| Compound | System | Theory | Remark | Quadrupole coupling C_Q of ⁷¹Ga [MHz] | Field-gradient asymmetry η |
|---|---|---|---|---|---|
| melt-quenched amorphous InGaZnO4 (quench rate 270 K/ps) | Ga atom (bonded to 4 O; 2.69 Å from the defect) at an O vacancy holding one H (charge -1; as H on metal; the missing O was bonded to 1 In, 1 Ga and 1 Zn; nearest metals Zn at 1.6 Å, In at 2.0 Å, Ga at 2.5 Å, Zn at 3.1 Å and Zn at 3.5 Å) | r2SCAN meta-GGA | such values missed their lab check; a learned potential made the glass; it may ionize in a larger cell; metals trap two of the electrons, and in HSE06 such forms are almost never as stable as charge +1; includes a lasting rearrangement of the glass | -15.8 | 0.83 |